crystal, symmetry, system, functional, remark, result
Ag2Al7Ca3, R-3m, -, MS-PBEl, -, electronic density of states near the Fermi level (within about 0.4 eV) 0.369 states/eV per atom
Ca2CuO3, Immm, -, DFT (LDA), -, electronic density of states near the Fermi level (within about 0.4 eV) 0.128 states/eV per atom
Hf2In3Mg, Cmmm, "lithium-for-magnesium substitution (Li_Mg), on 1 of 6 sublattice sites", DFT-PBEsol, -, electronic density of states near the Fermi level (within about 0.4 eV) 0.375 states/eV per atom
InIr2Zr, P4/mmm, "hafnium-for-zirconium substitution (Hf_Zr), on 1 of 8 sublattice sites", r²SCAN+SOC, -, electronic density of states near the Fermi level (within about 0.4 eV) 0.358 states/eV per atom
C5Ta4Ti, R-3m, -, DFT-PBEsol, -, electronic density of states near the Fermi level (within about 0.4 eV) 0.304 states/eV per atom
Ag5AuZn6, P-1, -, rev-vdW-DF2, "doubtful: the k-mesh, or the interpolation on it, may be too coarse", electronic density of states near the Fermi level (within about 0.4 eV) 0.232 states/eV per atom
Ba3CaNi, R-3m, "copper-for-nickel substitution (Cu_Ni), on 1 of 7 sublattice sites", DFT-r2SCAN, -, electronic density of states near the Fermi level (within about 0.4 eV) 0.886 states/eV per atom
CoMo2Ni, I4/mmm, "neutral boron interstitial defect (B_i), periodic cell with 32 atoms", DFT-HSE06, -, electronic density of states near the Fermi level (within about 0.4 eV) 0.517 states/eV per atom; spin polarisation of the electronic states near the Fermi level 22.27 %; net magnetic moment of the simulation cell (spin only) 10.51 μ_B; largest single-site spin moment (m_max) 1.784 μ_B
Co8Mg3Nb, P3m1, "copper-for-magnesium substitution (Cu_Mg) (next to 12 Co, 3 Mg and 1 Nb), on 1 of 9 sublattice sites", DFT-r2SCAN, -, electronic density of states near the Fermi level (within about 0.4 eV) 0.831 states/eV per atom; spin polarisation of the electronic states near the Fermi level -49.10 %; net magnetic moment of the simulation cell (spin only) 36.71 μ_B; largest single-site spin moment (m_max) 1.870 μ_B
PtSeTe, C2/m, -, TM, -, electronic density of states near the Fermi level (within about 0.4 eV) 0.338 states/eV per atom
Hf3N4Ti, P4/mmm, "neutral nitrogen vacancy defect (Vac_N) (next to 2 Hf and 4 Ti), periodic cell with 32 atoms", SG4, -, electronic density of states near the Fermi level (within about 0.4 eV) 0.347 states/eV per atom
S3SeSnTa, P3m1, -, r²SCAN+D3(BJ), doubtful, electronic density of states near the Fermi level (within about 0.4 eV) 0.285 states/eV per atom
Fe5Ni3B4, Amm2, "neutral Fe-on-Ni antisite (next to 4 B, 5 Fe and 6 Ni), 36-atom cell", DFT-HSE06, -, electronic density of states near the Fermi level (within about 0.4 eV) 0.300 states/eV per atom; spin polarisation of the electronic states near the Fermi level -29.52 %; net magnetic moment of the simulation cell (spin only) 44.38 μ_B; largest single-site spin moment (m_max) 3.052 μ_B
YCd7Se8, P4/mmm, far pair, rVV10, -, electronic density of states near the Fermi level (within about 0.4 eV) 0.127 states/eV per atom
InCoSb, F-43m, "Ir substituting for Co, 1 in 8", AM05, -, electronic density of states near the Fermi level (within about 0.4 eV) 0.706 states/eV per atom
AlB10Ta4, P6/mmm, "titanium-for-tantalum substitution (Ti_Ta) (site 1 of 2), doped with 25% titanium", HSE12s, -, electronic density of states near the Fermi level (within about 0.4 eV) 0.174 states/eV per atom
Cu2HgSe3SnTe, Cm, "neutral tin-on-mercury antisite (Sn_Hg), periodic cell with 32 atoms", OFR2, -, electronic density of states near the Fermi level (within about 0.4 eV) 0.146 states/eV per atom
Bi2GeLa6Te3, C2/m, "neutral interstitial lanthanum (La_i), periodic cell with 36 atoms", DFT-HSE06, -, electronic density of states near the Fermi level (within about 0.4 eV) 0.372 states/eV per atom
Al5CoHf, P4/mmm, "neutral aluminum vacancy defect (Vac_Al) (11-fold site), periodic cell with 28 atoms", vdW-DF-cx, -, electronic density of states near the Fermi level (within about 0.4 eV) 0.354 states/eV per atom
SSc2Se (11-20), P63/mmc, 9.2 Å slab, DFT-r2SCAN, -, electronic density of states near the Fermi level (within about 0.4 eV) 0.570 states/eV per atom
B11 TiAu, P4/nmm, "Pt substituting for Ti, 1 in 16", DFT-PBEsol, -, electronic density of states near the Fermi level (within about 0.4 eV) 0.684 states/eV per atom
B2GaMg2Rh5, P4/mbm, -, DFT-r2SCAN, -, electronic density of states near the Fermi level (within about 0.4 eV) 0.265 states/eV per atom
MgPPt, Pmc21, -, DFT-PBEsol, -, electronic density of states near the Fermi level (within about 0.4 eV) 0.256 states/eV per atom
CaAg11Zn, P-1, "neutral Zn-on-Ag antisite (next to 12 Ag, 1 Ca and 1 Zn), 26-atom cell", r²SCAN+D4, -, electronic density of states near the Fermi level (within about 0.4 eV) 0.308 states/eV per atom